Relaxed structures from a DFT study of these cases:
- a Ga vacancy with added H near the interface of pseudomorphic Al0.25Ga0.75N on GaN(0001)
- a Ga vacancy near the interface of pseudomorphic Al0.25Ga0.75N on GaN(0001)

They can include metastable forms and reference structures, such as a clean host or a free molecule. Learned potentials proposed many of the starting structures, and made any amorphous part.

A periodic cell (Al20Ga139HN160, charge +1, net moment 1 μB), relaxed in r2SCAN:
320
Lattice="12.7344 0 0 0 11.0283 0 0 0 25.7721" pbc="T T T"
N 3.183 1.838 0.671
N 6.366 1.841 0.718
N 9.549 1.839 0.673
N 12.733 1.84 0.717
N 1.589 4.595 0.718
N 4.776 4.595 0.718
N 7.956 4.595 0.717
N 11.143 4.595 0.718
N 3.183 7.354 0.717
N 6.367 7.352 0.671
N 9.549 7.354 0.717
N 12.733 7.353 0.672
N 1.592 10.108 0.716
N 4.773 10.108 0.717
N 7.959 10.108 0.718
N 11.139 10.108 0.717
Ga 1.596 0.922 1.339
Ga 4.769 0.922 1.339
Ga 7.963 0.922 1.34
Ga 11.136 0.922 1.34
Ga 3.182 3.67 1.339
Ga 9.549 3.671 1.341
Ga 1.586 6.437 1.34
Ga 4.78 6.437 1.34
Ga 7.953 6.437 1.341
Ga 11.146 6.437 1.341
Ga -0.001 9.185 1.339
Ga 6.366 9.184 1.34
Ga -0.001 3.676 1.351
Ga 6.366 3.677 1.352
Ga 3.182 9.191 1.351
Ga 9.55 9.19 1.352
N 1.592 0.92 3.294
N 4.772 0.92 3.295
N 7.96 0.92 3.297
N 11.139 0.92 3.296
N 3.183 3.674 3.295
N 6.367 3.677 3.305
N 9.549 3.675 3.298
N 12.733 3.676 3.303
N 1.589 6.435 3.296
N 4.777 6.435 3.297
N 7.956 6.435 3.299
N 11.142 6.435 3.298
N -0.001 9.188 3.295
N 3.182 9.191 3.303
N 6.366 9.187 3.297
N 9.549 9.19 3.305
Ga -0.001 1.837 3.928
Ga 3.182 1.838 3.931
Ga 6.365 1.837 3.928
Ga 9.55 1.838 3.931
Ga 1.592 4.596 3.927
Ga 4.773 4.596 3.929
Ga 7.959 4.596 3.931
Ga 11.141 4.596 3.929
Ga -0.001 7.353 3.931
Ga 3.182 7.352 3.928
Ga 6.366 7.352 3.934
Ga 9.549 7.351 3.931
Ga 1.59 10.111 3.927
Ga 4.775 10.11 3.928
Ga 7.957 10.11 3.929
Ga 11.143 10.11 3.928
N 0 1.838 5.885
N 3.182 1.838 5.886
N 6.365 1.838 5.886
N 9.55 1.838 5.888
N 1.591 4.596 5.884
N 4.774 4.596 5.888
N 7.958 4.597 5.894
N 11.142 4.595 5.888
N -0.001 7.353 5.888
N 3.183 7.352 5.886
N 6.367 7.352 5.895
N 9.549 7.352 5.893
N 1.591 10.11 5.884
N 4.774 10.11 5.886
N 7.958 10.109 5.888
N 11.142 10.11 5.886
Ga 1.591 0.918 6.517
Ga 4.773 0.919 6.516
Ga 7.957 0.92 6.514
Ga 11.144 0.919 6.515
Ga 0.002 3.675 6.515
Ga 3.18 3.675 6.515
Ga 6.364 3.675 6.515
Ga 9.552 3.675 6.515
Ga 1.591 6.432 6.515
Ga 4.771 6.433 6.515
Ga 7.958 6.433 6.521
Ga 11.144 6.433 6.515
Ga 0.001 9.192 6.516
Ga 3.181 9.191 6.516
Ga 6.364 9.194 6.516
Ga 9.551 9.193 6.515
N 1.591 0.919 8.474
N 4.772 0.92 8.473
N 7.957 0.92 8.471
N 11.144 0.92 8.473
N 0.001 3.675 8.474
N 3.181 3.676 8.472
N 6.364 3.674 8.48
N 9.551 3.674 8.478
N 1.591 6.431 8.472
N 4.771 6.434 8.477
N 7.958 6.433 8.499
N 11.145 6.433 8.478
N 0.001 9.191 8.473
N 3.181 9.191 8.474
N 6.364 9.193 8.478
N 9.552 9.193 8.48
Ga 0.002 1.837 9.107
Ga 3.18 1.838 9.106
Ga 6.364 1.83 9.104
Ga 9.552 1.831 9.102
Ga 1.593 4.596 9.107
Ga 4.767 4.593 9.102
Ga 7.959 4.579 9.09
Ga 11.147 4.592 9.101
Ga 0.006 7.356 9.102
Ga 3.176 7.354 9.105
Ga 6.351 7.361 9.089
Ga 9.564 7.359 9.09
Ga 1.59 10.112 9.109
Ga 4.768 10.114 9.105
Ga 7.956 10.115 9.103
Ga 11.15 10.114 9.104
N 0.001 1.835 11.065
N 3.181 1.838 11.06
N 6.365 1.831 11.062
N 9.55 1.833 11.057
N 1.594 4.598 11.065
N 4.767 4.595 11.058
N 7.961 4.589 11.088
N 11.146 4.593 11.058
N 0.003 7.356 11.056
N 3.18 7.353 11.061
N 6.36 7.357 11.083
N 9.557 7.353 11.088
N 1.589 10.111 11.068
N 4.771 10.111 11.062
N 7.955 10.116 11.059
N 11.149 10.111 11.062
Ga 7.955 6.435 11.508
Ga 1.593 0.918 11.706
Ga 4.766 0.919 11.704
Ga 7.959 0.924 11.707
Ga 11.146 0.92 11.702
Ga 0.007 3.672 11.693
Ga 3.177 3.671 11.706
Ga 6.342 3.663 11.684
Ga 9.574 3.66 11.692
Ga 1.591 6.434 11.703
Ga 4.752 6.423 11.699
Ga 11.168 6.422 11.692
Ga 0.003 9.19 11.706
Ga 3.18 9.191 11.697
Ga 6.363 9.215 11.7
Ga 9.552 9.217 11.684
N 9.576 3.622 13.644
N 0.003 3.675 13.641
N 6.345 3.661 13.622
N 4.779 6.442 13.645
N 11.201 6.438 13.644
N 3.181 9.188 13.645
N 6.359 9.184 13.646
N 9.553 9.217 13.623
N 1.621 0.936 13.666
N 4.734 0.939 13.662
N 7.988 0.942 13.668
N 11.119 0.938 13.662
N 3.181 3.641 13.665
N 1.561 6.447 13.662
N 12.733 9.152 13.668
N 7.934 6.448 13.98
Ga 0.005 1.84 14.286
Al 3.177 1.841 14.274
Ga 6.353 1.824 14.288
Al 9.56 1.823 14.273
Ga 7.963 4.473 14.257
Ga 1.593 4.595 14.286
Ga 4.767 4.595 14.291
Ga 11.153 4.589 14.286
Al 0.017 7.352 14.272
Ga 3.168 7.352 14.295
Al 6.25 7.42 14.279
Ga 9.659 7.41 14.258
Ga 1.592 10.11 14.289
Ga 4.76 10.122 14.296
Ga 7.954 10.114 14.292
Ga 11.154 10.123 14.287
H 7.861 6.49 15.027
N 6.235 7.429 16.12
N 3.176 1.842 16.167
N 9.557 1.83 16.167
N 0.004 1.877 16.241
N 6.351 1.861 16.242
N 7.928 4.319 16.172
N 1.558 4.577 16.241
N 4.795 4.576 16.242
N 11.182 4.572 16.24
N 0.01 7.351 16.166
N 3.169 7.383 16.245
N 9.774 7.516 16.172
N 1.621 10.091 16.243
N 4.736 10.102 16.245
N 7.986 10.102 16.242
N 11.121 10.11 16.242
Al 0.01 3.672 16.85
Al 3.184 9.185 16.846
Ga 1.598 0.92 16.852
Ga 4.751 0.917 16.857
Ga 7.957 0.931 16.853
Ga 11.15 0.932 16.859
Ga 3.175 3.669 16.854
Al 6.317 3.656 16.868
Ga 9.588 3.659 16.874
Ga 1.592 6.43 16.858
Ga 4.799 6.436 16.857
Ga 11.177 6.411 16.874
Ga 0.002 9.183 16.852
Ga 6.373 9.171 16.857
Al 9.546 9.243 16.868
N 6.354 3.672 18.746
N 12.733 3.677 18.739
N 3.18 9.19 18.737
N 9.549 9.204 18.746
N 1.623 0.939 18.807
N 4.735 0.942 18.81
N 7.99 0.942 18.808
N 11.112 0.94 18.809
N 3.18 3.639 18.808
N 9.56 3.632 18.814
N 1.556 6.449 18.81
N 4.796 6.45 18.811
N 11.185 6.447 18.814
N 6.362 9.165 18.811
N 12.732 9.151 18.806
N 7.931 6.449 19.055
Ga 0.003 1.846 19.421
Al 3.179 1.841 19.417
Ga 6.36 1.837 19.423
Al 9.553 1.83 19.421
Ga 7.952 4.546 19.418
Ga 1.585 4.591 19.421
Ga 4.772 4.596 19.426
Ga 11.154 4.589 19.432
Al 0.007 7.354 19.42
Ga 3.175 7.36 19.417
Al 6.319 7.38 19.416
Ga 9.59 7.383 19.417
Ga 1.597 10.107 19.416
Ga 4.76 10.112 19.417
Ga 7.957 10.111 19.425
Ga 11.144 10.112 19.423
N 3.181 1.839 21.303
N 9.55 1.837 21.305
N 0 7.353 21.304
N 6.358 7.357 21.307
N -0.001 1.877 21.374
N 6.364 1.875 21.374
N 1.557 4.577 21.374
N 4.805 4.576 21.377
N 7.925 4.567 21.378
N 11.175 4.576 21.38
N 3.18 7.391 21.372
N 9.558 7.395 21.377
N 1.623 10.091 21.371
N 4.739 10.092 21.372
N 7.99 10.093 21.376
N 11.11 10.092 21.374
Ga 1.597 0.922 21.98
Ga 4.764 0.923 21.982
Ga 7.964 0.925 21.984
Ga 11.137 0.924 21.983
Al 0.001 3.676 21.985
Ga 3.18 3.668 21.983
Al 6.361 3.673 21.984
Ga 9.553 3.665 21.986
Ga 1.584 6.437 21.982
Ga 4.774 6.435 21.984
Ga 7.951 6.438 21.973
Ga 11.153 6.437 21.986
Ga 0 9.184 21.982
Al 3.181 9.191 21.98
Ga 6.364 9.19 21.983
Al 9.55 9.197 21.984
N 1.625 0.939 23.934
N 4.739 0.94 23.934
N 7.992 0.94 23.936
N 11.106 0.94 23.935
N 3.182 3.636 23.935
N 9.55 3.636 23.937
N 6.365 3.676 23.872
N 12.733 3.676 23.873
N 1.556 6.454 23.935
N 4.808 6.454 23.935
N 7.923 6.454 23.928
N 11.176 6.454 23.936
N 3.182 9.191 23.87
N 6.365 9.151 23.935
N 9.549 9.191 23.872
N 12.733 9.15 23.934
Ga -0.001 1.843 24.539
Al 3.182 1.838 24.547
Ga 6.365 1.843 24.539
Al 9.55 1.838 24.549
Ga 1.587 4.594 24.539
Ga 4.777 4.593 24.539
Ga 7.953 4.594 24.538
Ga 11.146 4.593 24.54
Al -0.001 7.353 24.548
Ga 3.182 7.358 24.538
Al 6.366 7.352 24.545
Ga 9.549 7.357 24.537
Ga 1.595 10.108 24.538
Ga 4.769 10.108 24.538
Ga 7.961 10.108 24.539
Ga 11.138 10.107 24.539

A periodic cell (Al20Ga139HN160, charge +4), relaxed in r2SCAN:
320
Lattice="12.7344 0 0 0 11.0283 0 0 0 25.7721" pbc="T T T"
N 0.012 1.839 0.724
N 3.197 1.838 0.678
N 6.379 1.841 0.726
N 9.561 1.839 0.681
N 1.603 4.594 0.724
N 4.79 4.597 0.719
N 7.968 4.598 0.719
N 11.155 4.595 0.724
N 0.012 7.351 0.677
N 3.2 7.352 0.719
N 6.382 7.35 0.669
N 9.56 7.352 0.718
N 1.608 10.107 0.725
N 4.789 10.106 0.718
N 7.97 10.106 0.717
N 11.151 10.107 0.723
Ga 1.609 0.922 1.355
Ga 4.78 0.919 1.355
Ga 7.975 0.919 1.356
Ga 11.149 0.921 1.356
Ga 0.012 3.675 1.366
Ga 3.196 3.67 1.355
Ga 6.378 3.678 1.368
Ga 9.56 3.671 1.356
Ga 1.6 6.436 1.354
Ga 4.795 6.437 1.357
Ga 7.964 6.437 1.359
Ga 11.159 6.437 1.355
Ga 0.012 9.183 1.354
Ga 3.197 9.188 1.366
Ga 6.379 9.181 1.355
Ga 9.56 9.189 1.366
N 1.598 0.917 3.304
N 4.779 0.914 3.304
N 7.965 0.914 3.306
N 11.145 0.917 3.304
N 0.004 3.673 3.31
N 3.191 3.672 3.305
N 6.372 3.675 3.314
N 9.553 3.672 3.305
N 1.596 6.433 3.304
N 4.784 6.433 3.307
N 7.96 6.432 3.308
N 11.147 6.433 3.305
N 0.004 9.185 3.302
N 3.19 9.186 3.314
N 6.372 9.182 3.306
N 9.553 9.186 3.313
Ga 0.004 1.834 3.937
Ga 3.187 1.834 3.938
Ga 6.371 1.833 3.935
Ga 9.556 1.834 3.94
Ga 1.596 4.593 3.936
Ga 4.779 4.595 3.942
Ga 7.964 4.594 3.943
Ga 11.146 4.593 3.937
Ga 0.004 7.35 3.939
Ga 3.189 7.347 3.942
Ga 6.372 7.349 3.95
Ga 9.554 7.347 3.943
Ga 1.594 10.107 3.936
Ga 4.782 10.104 3.942
Ga 7.961 10.104 3.942
Ga 11.148 10.106 3.936
N 3.181 1.832 5.893
N 6.366 1.832 5.892
N 9.55 1.832 5.896
N 12.732 1.832 5.894
N 1.587 4.59 5.893
N 4.772 4.594 5.904
N 7.958 4.594 5.906
N 11.141 4.59 5.893
N 3.184 7.343 5.904
N 6.365 7.346 5.913
N 9.545 7.344 5.905
N 12.731 7.347 5.895
N 1.588 10.103 5.893
N 4.778 10.1 5.904
N 7.954 10.101 5.905
N 11.141 10.103 5.894
Ga 1.587 0.913 6.516
Ga 4.772 0.915 6.513
Ga 7.957 0.915 6.515
Ga 11.142 0.912 6.519
Ga 3.175 3.669 6.513
Ga 6.364 3.667 6.514
Ga 9.553 3.67 6.517
Ga 12.73 3.669 6.519
Ga 1.584 6.425 6.517
Ga 4.773 6.429 6.532
Ga 7.955 6.429 6.534
Ga 11.142 6.425 6.517
Ga 3.177 9.186 6.515
Ga 6.365 9.182 6.534
Ga 9.552 9.186 6.518
Ga 12.731 9.184 6.52
N 1.58 0.91 8.48
N 4.765 0.913 8.477
N 7.953 0.912 8.479
N 11.137 0.907 8.483
N 3.167 3.667 8.476
N 6.358 3.662 8.481
N 9.549 3.667 8.482
N 12.723 3.669 8.486
N 1.575 6.423 8.482
N 4.771 6.43 8.522
N 7.943 6.428 8.525
N 11.134 6.424 8.482
N 3.168 9.184 8.482
N 6.36 9.175 8.525
N 9.547 9.183 8.486
N 12.723 9.179 8.486
Ga 3.168 1.829 9.092
Ga 6.358 1.821 9.093
Ga 9.549 1.828 9.093
Ga 12.725 1.83 9.101
Ga 1.578 4.587 9.101
Ga 4.759 4.569 9.083
Ga 7.954 4.568 9.088
Ga 11.136 4.591 9.105
Ga 3.153 7.35 9.088
Ga 6.356 7.343 9.127
Ga 9.557 7.35 9.094
Ga 12.72 7.344 9.104
Ga 1.575 10.105 9.1
Ga 4.752 10.11 9.087
Ga 7.967 10.11 9.093
Ga 11.139 10.103 9.107
N 3.16 1.824 11.06
N 6.354 1.814 11.065
N 9.549 1.824 11.06
N 12.72 1.829 11.071
N 1.574 4.589 11.073
N 4.747 4.556 11.053
N 7.953 4.553 11.062
N 11.128 4.599 11.082
N 3.135 7.348 11.061
N 9.554 7.349 11.071
N 12.706 7.343 11.079
N 1.569 10.101 11.07
N 4.743 10.114 11.059
N 7.97 10.115 11.07
N 11.13 10.096 11.083
N 6.35 7.338 11.273
Ga 4.664 6.369 11.623
Ga 8.027 6.366 11.63
Ga 6.354 9.281 11.63
Ga 1.571 0.908 11.688
Ga 4.748 0.924 11.682
Ga 7.959 0.929 11.685
Ga 11.136 0.907 11.691
Ga 3.147 3.649 11.684
Ga 6.345 3.648 11.66
Ga 9.559 3.647 11.684
Ga 12.717 3.665 11.683
Ga 1.548 6.42 11.695
Ga 11.131 6.428 11.715
Ga 3.155 9.187 11.675
Ga 9.548 9.18 11.697
Ga 12.721 9.18 11.697
Al 6.337 7.336 13.523
N 6.335 3.651 13.62
N 12.709 3.673 13.647
N 4.747 6.42 13.647
N 3.167 9.178 13.64
N 1.604 0.924 13.662
N 4.724 0.921 13.66
N 7.98 0.931 13.665
N 11.102 0.919 13.665
N 3.157 3.628 13.661
N 9.544 3.621 13.657
N 1.521 6.444 13.675
N 7.917 6.401 13.664
N 11.108 6.46 13.726
N 12.72 9.143 13.673
N 6.357 9.173 13.657
N 9.528 9.161 13.685
Al 3.159 1.823 14.24
Ga 6.346 1.814 14.248
Al 9.552 1.822 14.246
Ga 7.936 4.537 14.212
Ga 4.751 4.568 14.23
Ga 3.144 7.346 14.239
Ga 4.75 10.098 14.24
Ga 12.722 1.83 14.263
Ga 1.567 4.585 14.261
Ga 11.122 4.587 14.271
Ga 9.466 7.335 14.293
Al 12.696 7.351 14.269
Ga 1.572 10.104 14.267
Ga 7.952 10.115 14.25
Ga 11.141 10.101 14.265
N 3.166 1.822 16.146
N 6.345 1.844 16.226
N 9.569 1.831 16.154
N 0.002 1.876 16.23
N 7.907 4.415 16.172
N 1.549 4.579 16.234
N 4.795 4.551 16.211
N 11.157 4.588 16.248
N 3.16 7.385 16.217
N 12.678 7.356 16.177
N 1.625 10.079 16.235
N 4.74 10.071 16.217
N 8.007 10.126 16.23
N 11.123 10.088 16.233
H 7.865 5.39 16.455
N 9.387 7.378 16.454
Ga 1.581 0.908 16.843
Ga 4.733 0.945 16.834
Ga 11.161 0.929 16.84
Ga 7.983 0.989 16.84
Ga 3.128 3.622 16.839
Al 6.33 3.623 16.822
Ga 9.576 3.644 16.826
Al 12.731 3.668 16.84
Ga 1.518 6.426 16.844
Al 3.172 9.187 16.846
Ga 4.467 6.246 16.924
Ga 11.165 6.398 16.916
Ga 0.007 9.189 16.858
Al 9.574 9.316 16.892
Ga 6.382 9.529 16.938
N 8.16 7.137 17.092
N 8.103 6.933 18.35
N 0.018 3.688 18.729
N 6.371 3.676 18.711
N 3.202 9.195 18.726
N 1.642 0.946 18.794
N 4.741 0.945 18.785
N 8.01 0.962 18.795
N 11.149 0.955 18.791
N 3.204 3.649 18.788
N 9.589 3.634 18.785
N 11.244 6.448 18.834
N 1.597 6.458 18.791
N 4.849 6.455 18.753
N 0.027 9.158 18.807
N 6.375 9.22 18.791
N 9.605 9.275 18.753
Al 6.346 7.43 19.33
Al 3.185 1.848 19.422
Ga 6.356 1.8 19.431
Al 9.603 1.808 19.423
Ga 0.033 1.861 19.427
Ga 1.602 4.598 19.427
Ga 4.791 4.573 19.444
Al 0.063 7.369 19.44
Ga 3.182 7.39 19.439
Ga 9.735 7.465 19.436
Ga 1.614 10.123 19.428
Ga 4.737 10.137 19.449
Ga 11.21 10.153 19.448
Ga 7.975 4.253 19.511
Ga 11.192 4.589 19.452
Ga 8.014 10.151 19.462
N 6.42 7.348 21.194
N 3.206 1.845 21.296
N 9.571 1.846 21.295
N 0.033 7.36 21.308
N 9.577 7.4 21.339
N 0.023 1.883 21.369
N 6.385 1.883 21.362
N 1.582 4.583 21.365
N 4.83 4.584 21.361
N 7.947 4.578 21.355
N 11.199 4.58 21.379
N 3.22 7.394 21.361
N 1.651 10.096 21.367
N 4.766 10.094 21.37
N 8.015 10.103 21.376
N 11.14 10.101 21.378
Ga 1.619 0.928 21.998
Ga 4.78 0.93 22.006
Ga 7.987 0.938 22.008
Ga 11.166 0.932 22.006
Al 0.03 3.677 22
Ga 3.195 3.67 21.999
Al 6.364 3.673 22.009
Ga 9.602 3.661 22.02
Ga 1.614 6.437 22.004
Ga 4.819 6.445 21.975
Ga 11.188 6.44 22.002
Ga 7.982 6.456 21.969
Ga 0.031 9.19 22.007
Al 3.202 9.197 21.999
Ga 6.393 9.184 21.979
Al 9.581 9.208 21.998
N 1.645 0.942 23.935
N 4.76 0.94 23.937
N 8.009 0.942 23.938
N 11.123 0.944 23.939
N 3.204 3.64 23.933
N 9.566 3.639 23.94
N 0.019 3.68 23.875
N 6.386 3.679 23.872
N 1.58 6.456 23.936
N 4.839 6.459 23.91
N 7.943 6.455 23.901
N 11.195 6.458 23.932
N 6.386 9.143 23.913
N 0.02 9.154 23.94
N 3.202 9.191 23.872
N 9.569 9.19 23.868
Ga 0.019 1.846 24.559
Al 3.2 1.84 24.564
Ga 6.383 1.843 24.563
Al 9.567 1.838 24.57
Ga 1.606 4.595 24.559
Ga 4.795 4.599 24.554
Ga 7.97 4.598 24.556
Ga 11.169 4.597 24.561
Al 0.021 7.356 24.564
Ga 3.207 7.36 24.552
Al 6.388 7.353 24.555
Ga 9.569 7.36 24.553
Ga 1.615 10.111 24.559
Ga 4.79 10.104 24.552
Ga 7.98 10.105 24.552
Ga 11.157 10.109 24.558

A periodic cell (Al20Ga139HN160, charge +4), relaxed in r2SCAN:
320
Lattice="12.7344 0 0 0 11.0283 0 0 0 25.7721" pbc="T T T"
N 0.013 1.838 0.72
N 3.197 1.837 0.674
N 6.38 1.841 0.721
N 9.562 1.839 0.677
N 1.604 4.593 0.72
N 4.791 4.597 0.715
N 7.969 4.598 0.716
N 11.155 4.594 0.72
N 0.013 7.35 0.674
N 6.384 7.349 0.668
N 3.202 7.351 0.716
N 9.56 7.351 0.716
N 1.608 10.107 0.721
N 4.791 10.104 0.715
N 7.971 10.105 0.715
N 11.152 10.106 0.72
Ga 1.609 0.921 1.346
Ga 4.781 0.919 1.343
Ga 7.976 0.919 1.344
Ga 11.15 0.921 1.345
Ga 3.197 3.669 1.344
Ga 9.562 3.67 1.347
Ga 1.601 6.435 1.344
Ga 4.796 6.436 1.348
Ga 11.159 6.436 1.346
Ga 0.013 9.183 1.344
Ga 6.38 9.18 1.347
Ga 0.013 3.674 1.356
Ga 6.379 3.677 1.357
Ga 7.966 6.436 1.351
Ga 3.197 9.188 1.355
Ga 9.562 9.188 1.357
N 1.597 0.917 3.297
N 4.777 0.915 3.296
N 7.966 0.915 3.297
N 11.146 0.917 3.297
N 0.004 3.673 3.303
N 3.189 3.672 3.297
N 6.373 3.675 3.309
N 9.553 3.672 3.302
N 1.595 6.432 3.297
N 4.785 6.433 3.306
N 7.96 6.432 3.309
N 11.146 6.433 3.301
N 0.005 9.185 3.296
N 3.188 9.187 3.306
N 6.372 9.181 3.305
N 9.555 9.185 3.31
Ga 0.004 1.834 3.928
Ga 3.186 1.834 3.927
Ga 6.371 1.831 3.921
Ga 9.556 1.833 3.928
Ga 1.595 4.593 3.925
Ga 4.776 4.591 3.926
Ga 7.965 4.592 3.933
Ga 11.148 4.592 3.925
Ga 3.185 7.349 3.927
Ga 6.371 7.349 3.941
Ga 9.556 7.348 3.933
Ga 0.005 7.351 3.928
Ga 1.593 10.108 3.926
Ga 4.778 10.107 3.926
Ga 7.963 10.107 3.927
Ga 11.15 10.108 3.925
N 3.177 1.832 5.885
N 6.364 1.83 5.881
N 9.55 1.831 5.886
N 12.731 1.833 5.887
N 1.585 4.591 5.885
N 4.767 4.59 5.892
N 7.957 4.593 5.908
N 11.142 4.59 5.884
N 3.177 7.346 5.893
N 6.365 7.347 5.925
N 9.545 7.346 5.908
N 12.731 7.35 5.886
N 1.585 10.104 5.886
N 4.772 10.104 5.892
N 7.955 10.107 5.893
N 11.143 10.105 5.885
Ga 1.584 0.913 6.51
Ga 4.767 0.919 6.503
Ga 7.957 0.921 6.506
Ga 11.143 0.913 6.511
Ga 3.168 3.667 6.505
Ga 6.356 3.662 6.496
Ga 9.561 3.665 6.501
Ga 12.731 3.669 6.512
Ga 1.58 6.425 6.508
Ga 4.755 6.422 6.501
Ga 7.962 6.425 6.513
Ga 11.149 6.423 6.503
Ga 3.172 9.188 6.505
Ga 6.363 9.201 6.503
Ga 9.554 9.196 6.502
Ga 12.73 9.185 6.514
N 1.577 0.911 8.473
N 4.759 0.917 8.467
N 7.951 0.918 8.47
N 11.137 0.91 8.476
N 3.161 3.668 8.467
N 6.345 3.655 8.463
N 9.556 3.662 8.467
N 12.721 3.671 8.479
N 1.57 6.423 8.473
N 4.751 6.423 8.504
N 11.14 6.422 8.47
N 3.165 9.186 8.472
N 6.357 9.198 8.507
N 9.548 9.198 8.472
N 12.721 9.18 8.481
N 7.947 6.426 8.569
Ga 7.95 4.518 9.047
Ga 6.323 7.364 8.972
Ga 3.162 1.83 9.09
Ga 6.351 1.815 9.093
Ga 9.552 1.824 9.095
Ga 12.725 1.833 9.1
Ga 1.575 4.588 9.1
Ga 4.751 4.56 9.08
Ga 11.138 4.59 9.105
Ga 12.723 7.347 9.106
Ga 3.138 7.356 9.086
Ga 9.595 7.378 9.058
Ga 1.57 10.108 9.099
Ga 4.737 10.121 9.084
Ga 7.971 10.123 9.091
Ga 11.144 10.112 9.108
N 7.945 4.539 11.045
N 4.744 4.553 11.041
N 4.736 10.118 11.047
N 3.156 1.825 11.053
N 6.351 1.818 11.059
N 9.546 1.833 11.056
N 12.716 1.832 11.066
N 1.57 4.592 11.068
N 11.122 4.604 11.075
N 12.695 7.345 11.077
N 3.128 7.352 11.05
N 9.556 7.362 11.066
N 1.565 10.101 11.066
N 7.972 10.125 11.06
N 11.125 10.099 11.079
Ga 7.978 6.388 11.241
N 6.352 7.339 11.403
Ga 4.63 6.35 11.638
Ga 6.354 9.324 11.643
Ga 1.567 0.909 11.693
Ga 4.742 0.931 11.69
Ga 7.959 0.942 11.698
Ga 11.133 0.913 11.697
Ga 3.139 3.646 11.691
Ga 6.334 3.647 11.68
Ga 9.561 3.654 11.7
Ga 12.714 3.667 11.689
Ga 1.539 6.422 11.701
Ga 11.127 6.422 11.73
Ga 3.15 9.189 11.681
Ga 9.543 9.196 11.712
Ga 12.717 9.182 11.704
Al 6.311 7.36 13.44
N 9.548 3.627 13.649
N 6.334 3.657 13.617
N 12.707 3.676 13.645
N 4.728 6.42 13.635
N 3.163 9.179 13.638
N 6.348 9.201 13.642
N 1.602 0.925 13.659
N 4.72 0.927 13.657
N 7.979 0.939 13.667
N 11.102 0.921 13.662
N 3.156 3.63 13.659
N 1.514 6.445 13.672
N 11.096 6.46 13.724
N 12.715 9.143 13.673
N 9.525 9.165 13.685
N 7.806 6.464 14.111
Al 3.157 1.826 14.248
Ga 4.754 4.571 14.247
Ga 6.341 1.821 14.273
Al 9.555 1.826 14.266
Ga 12.722 1.832 14.272
Ga 7.942 4.457 14.347
Ga 1.567 4.584 14.271
Ga 11.12 4.583 14.295
Ga 3.139 7.347 14.25
Al 12.694 7.351 14.278
Ga 1.57 10.104 14.275
Ga 4.744 10.107 14.25
Ga 7.945 10.121 14.266
Ga 11.141 10.108 14.279
Ga 9.508 7.364 14.364
H 7.548 6.488 15.115
N 3.163 1.818 16.148
N 6.333 1.839 16.237
N 9.591 1.816 16.161
N 0.008 1.869 16.233
N 7.923 4.41 16.218
N 4.797 4.543 16.214
N 1.553 4.572 16.236
N 12.682 7.348 16.179
N 3.165 7.379 16.221
N 1.626 10.073 16.237
N 4.737 10.067 16.22
N 8.01 10.119 16.235
N 11.126 10.078 16.239
N 11.167 4.577 16.255
N 9.431 7.381 16.486
Ga 1.584 0.904 16.848
Ga 4.735 0.949 16.843
Ga 11.162 0.925 16.849
Ga 7.987 1.007 16.839
Ga 3.14 3.619 16.842
Al 6.395 3.664 16.823
Ga 9.526 3.676 16.827
Al 12.73 3.662 16.847
Ga 1.522 6.418 16.849
Ga 4.479 6.238 16.925
Ga 11.167 6.382 16.928
Ga 0.007 9.18 16.864
Al 3.174 9.181 16.851
Al 9.576 9.306 16.912
Ga 6.383 9.537 16.944
N 8.179 7.073 17.09
N 8.111 6.904 18.353
N 0.025 3.682 18.734
N 6.368 3.668 18.726
N 3.204 9.19 18.729
N 1.645 0.94 18.798
N 4.742 0.938 18.793
N 8.013 0.961 18.797
N 11.156 0.95 18.8
N 3.206 3.644 18.792
N 9.603 3.628 18.799
N 11.251 6.442 18.845
N 1.601 6.454 18.795
N 4.851 6.452 18.756
N 0.031 9.152 18.811
N 6.379 9.214 18.793
N 9.608 9.275 18.77
Al 6.362 7.417 19.319
Al 3.189 1.844 19.424
Ga 6.36 1.804 19.428
Al 9.606 1.811 19.422
Ga 0.036 1.857 19.429
Ga 1.606 4.592 19.427
Ga 4.797 4.567 19.442
Al 0.065 7.363 19.443
Ga 3.189 7.384 19.438
Ga 9.731 7.455 19.43
Ga 1.617 10.118 19.429
Ga 4.742 10.131 19.45
Ga 7.982 4.273 19.483
Ga 11.194 4.581 19.454
Ga 11.213 10.15 19.453
Ga 8.017 10.152 19.462
N 6.425 7.344 21.19
N 3.209 1.842 21.299
N 9.575 1.84 21.298
N 7.95 4.578 21.345
N 0.038 7.358 21.313
N 9.581 7.397 21.34
N 0.027 1.88 21.373
N 6.387 1.879 21.364
N 1.585 4.58 21.368
N 4.831 4.582 21.363
N 11.204 4.577 21.384
N 3.223 7.392 21.363
N 1.655 10.093 21.37
N 4.769 10.089 21.373
N 8.017 10.1 21.379
N 11.145 10.098 21.384
Ga 1.623 0.925 21.995
Ga 4.785 0.927 22.001
Ga 7.989 0.935 22.004
Ga 11.168 0.93 22.004
Al 0.033 3.675 21.998
Ga 3.199 3.668 21.996
Al 6.372 3.672 21.999
Ga 9.601 3.66 22.009
Ga 1.618 6.434 22.001
Ga 4.824 6.443 21.968
Ga 7.986 6.45 21.962
Ga 11.19 6.437 21.997
Ga 0.034 9.188 22.005
Al 3.206 9.193 21.997
Ga 6.396 9.178 21.973
Al 9.583 9.203 21.994
N 1.647 0.94 23.935
N 4.762 0.938 23.936
N 8.011 0.94 23.938
N 11.126 0.942 23.94
N 3.207 3.638 23.933
N 9.567 3.638 23.936
N 0.021 3.678 23.876
N 6.389 3.678 23.867
N 1.583 6.454 23.936
N 4.842 6.458 23.909
N 7.945 6.453 23.9
N 11.197 6.456 23.932
N 6.389 9.14 23.912
N 0.022 9.152 23.942
N 3.205 9.189 23.872
N 9.571 9.188 23.868
Ga 4.799 4.598 24.545
Ga 7.973 4.597 24.547
Ga 3.21 7.357 24.545
Al 6.391 7.35 24.549
Ga 9.57 7.357 24.546
Ga 4.793 10.102 24.544
Ga 7.981 10.103 24.544
Ga 0.021 1.844 24.552
Al 3.202 1.838 24.557
Ga 6.385 1.843 24.553
Al 9.569 1.837 24.562
Ga 1.609 4.593 24.552
Ga 11.17 4.595 24.552
Al 0.023 7.354 24.557
Ga 1.618 10.109 24.552
Ga 11.159 10.108 24.551
